First-principles data

We ran r2SCAN on Tl2VSCl5 (I4mm) (+3% biaxial strain in the (001) plane) and found that its energy relative to the unstrained cell is 2.687 meV/atom and its mean in-plane stress, positive in tension is 0.579 GPa.